Computed values

Within HISS, TaV$_3$Mo$_4$ (Pmmm) is found to have a density of states within about 0.4 eV of the Fermi level of 0.678 states/eV per atom.

Within DFT (r2SCAN), the Ag$_\text{Zn}$ defect (4-fold site) in SrAu$_2$Zn$_2$ (Cmme) (1 out of 12) is found to have a density of states within about 0.4 eV of the Fermi level of 0.395 states/eV per atom.

ordered Ta$_{0.75}$Nb$_{0.25}$Zn (I4mm) was studied in HSE03, where its density of states within about 0.4 eV of the Fermi level equals 0.686 states/eV per atom and its energy of mixing from TaZn and NbZn in the P4/nmm structure equals -1.118 meV/atom.

The Zn$_\text{Pd}$ defect in Ca$_3$Pd$_4$Al$_4$ (I-42m) (1 out of 12) was studied in DFT (r2SCAN), where its density of states within about 0.4 eV of the Fermi level equals 0.435 states/eV per atom.

The neutral Ir$_\text{Sc}$ defect in Sc$_2$IrInO$_8$ (Cmmm) (periodic cell with 24 atoms) was studied in r2SCAN+rVV10, where its density of states within about 0.4 eV of the Fermi level equals 0.471 states/eV per atom.

Within hybrid DFT (HSE06), Y$_2$RhPd (P4/mmm) is found to have a density of states within about 0.4 eV of the Fermi level of 0.468 states/eV per atom.

The neutral V$_\text{Mg}$ defect in Mg$_2$In$_3$MnS$_8$ (R-3m) (periodic cell with 28 atoms) was studied in hybrid DFT (HSE06), where its density of states within about 0.4 eV of the Fermi level equals 0.094 states/eV per atom, its spin polarisation near the Fermi level equals 47.57 %, its net spin moment of the cell equals 6 μB and its largest spin moment on one atom equals 3.712 μB.

The Ge$_\text{Al}$ defect in LaCo$_4$Al (P-6m2) (1 out of 6) was studied in hybrid DFT (HSE06) (remark: doubtful: the cell isn't fully relaxed), where its density of states within about 0.4 eV of the Fermi level equals 0.405 states/eV per atom, its spin polarisation near the Fermi level equals -9.90 %, its net spin moment of the cell equals 39.42 μB and its largest spin moment on one atom equals 2.229 μB.

Within hybrid DFT (HSE06), the neutral V$_\text{Cu}$ defect (next to 5 Al and 3 Ni) in Pt$_2$NiCu$_2$Al$_7$ (Cm) (periodic cell with 36 atoms) is found to have a density of states within about 0.4 eV of the Fermi level of 0.352 states/eV per atom.

The Co$_\text{In}$ defect in rock salt InAs (1 out of 27) was studied in DFT (PBEsol) (remark: doubtful), where its density of states within about 0.4 eV of the Fermi level equals 0.489 states/eV per atom.

The Ni$_\text{Zr}$ defect in ZrB$_2$ (P-3m1) (1 out of 18) was studied in DFT (r2SCAN), where its density of states within about 0.4 eV of the Fermi level equals 0.155 states/eV per atom.

Within DFT (r2SCAN), HfTi$_2$In (P4/mmm) is found to have a density of states within about 0.4 eV of the Fermi level of 1.109 states/eV per atom.

Within r2SCAN+SOC, ordered Y$_3$GeSe$_{1.5}$S$_{0.5}$ (P-1) is found to have a density of states within about 0.4 eV of the Fermi level of 0.278 states/eV per atom.

The Al$_\text{In}$ defect in HfPd$_2$In (P4/mmm) (at a (001) biaxial strain of +1.6% (ordered structure's axes), site fraction 1/8) was studied in HISS, where its density of states within about 0.4 eV of the Fermi level equals 0.359 states/eV per atom.

Within MS-B86bl, ordered YTe$_{0.5}$S$_{0.5}$ (P6$_3$/mmc) is found to have a density of states within about 0.4 eV of the Fermi level of 0.319 states/eV per atom.

Within r2SCAN+rVV10+SOC, the Hf$_\text{Ta}$ defect in Ta$_2$W$_3$Mo$_2$ (C2/m) (1 out of 8) is found to have a density of states within about 0.4 eV of the Fermi level of 0.555 states/eV per atom.

The neutral Pd$_\text{Nb}$ defect in Nb$_2$Pd$_9$Zn (P4/mmm) (periodic cell with 24 atoms) was studied in hybrid DFT (HSE06) (remark: doubtful: the average over energy may be far from the value at the Fermi level itself, and can even change the other way), where its density of states within about 0.4 eV of the Fermi level equals 0.373 states/eV per atom.

The Cr$_\text{Ru}$ defect in PdRuF$_6$ (R-3) (1 out of 4) was studied in hybrid DFT (HSE06) (remark: doubtful: the cell isn't fully relaxed), where its density of states within about 0.4 eV of the Fermi level equals 0.011 states/eV per atom, its net spin moment of the cell equals 0.000 μB and its largest spin moment on one atom equals 1.698 μB.

ordered InSn$_{0.5}$Ge$_{0.5}$Te$_2$ (P2/m) was studied in OFR2, where its density of states within about 0.4 eV of the Fermi level equals 0.411 states/eV per atom.

Within DFT (LDA), SrCa$_2$As$_2$P (Amm2) is found to have a density of states within about 0.4 eV of the Fermi level of 0.087 states/eV per atom.

Within r2SCAN+SOC, the Sb$_\text{P}$ defect (next to 3 Mo and 3 Ta) in ordered Ta$_{0.5}$Nb$_{0.5}$Mo$_2$P$_3$ (P-6m2) (1 out of 18) is found to have a density of states within about 0.4 eV of the Fermi level of 0.439 states/eV per atom.

Within HSE03, the Cl$_\text{O}$ defect (next to 2 Ag) in Ba$_2$AgO$_3$ (Immm) (1 out of 15) (remark: doubtful: the cells may differ in a second way, such as a distortion that only some of them made, so their differences needn't come from the stated change) is found to have a density of states within about 0.4 eV of the Fermi level of 0.001 states/eV per atom.

Within hybrid DFT (HSE06), the S$_\text{O}$ defect in BaAuO$_2$ (P6$_3$/mmc) (1 out of 16) (remark: doubtful: the cells may be in different spin or electronic states, so their differences needn't come from the stated change) is found to have a density of states within about 0.4 eV of the Fermi level of 0.786 states/eV per atom.

The Al$_\text{Ge}$ defect in ordered Ge$_{0.5}$Si$_2$Sn$_{0.5}$C$_2$ (Cm) (1 out of 5) was studied in HSE12s, where its density of states within about 0.4 eV of the Fermi level equals 0.076 states/eV per atom.

The Lu$_\text{Ti}$ defect (8-fold site) in Ti$_5$Si$_3$ (P6$_3$/mcm) (1 out of 20) was studied in hybrid DFT (HSE06), where its density of states within about 0.4 eV of the Fermi level equals 0.415 states/eV per atom.

Within r2SCAN+rVV10+SOC, 1T-TaS$_2$ (P-3m1) is found to have a density of states within about 0.4 eV of the Fermi level of 0.463 states/eV per atom.

Within DFT (LDA), Ca$_4$SnP (P4/mmm) is found to have a density of states within about 0.4 eV of the Fermi level of 0.522 states/eV per atom.

Within DFT (PBEsol), Nb$_2$WRh$_3$Al$_6$ (Cmmm) is found to have a density of states within about 0.4 eV of the Fermi level of 0.451 states/eV per atom, a shear modulus (Hill average) of 81.72 GPa, a Young's modulus (Hill average) of 213.7 GPa, a highest zone-centre vibration of the computed cell of 379.6 cm⁻¹, an energy of mixing from NbRhAl2 and WRhAl2 in the P4/mmm structure of -3.934 meV/atom and a Poisson's ratio (Hill average) of 0.307.

The Ti$_\text{Zr}$ defect in Zr$_2$C (P-3m1) (doped with 5.56% titanium) was studied in HSEsol, where its density of states within about 0.4 eV of the Fermi level equals 0.514 states/eV per atom.

Within DFT (r2SCAN), Ag$_3$Cu$_2$Al$_5$ (Cm) is found to have a density of states within about 0.4 eV of the Fermi level of 0.248 states/eV per atom.

The neutral V$_\text{Pd}$ defect in MoPd$_{12}$ (Im-3) (periodic cell with 26 atoms) was studied in DFT (PBEsol), where its density of states within about 0.4 eV of the Fermi level equals 1.161 states/eV per atom.

Within r2SCAN+SOC, W2Ir9Pd (P4/mmm) is found to have a density of states within about 0.4 eV of the Fermi level of 0.637 states/eV per atom.